Ag₃As₁₁ (space group Cm, #8) by r2SCAN → V/N 25.1 Å^3/atom
ZrNb₃Zn (space group P4mm, #99) by r2SCAN → V/N 18.2 Å^3/atom
Mg4P6N12Te (space group I-43m) by r2SCAN → V/N 12.9 Å^3/atom
Al₅Se₈ (space group P4̄, #81) by r2SCAN+rVV10 → V/N 24.7 Å^3/atom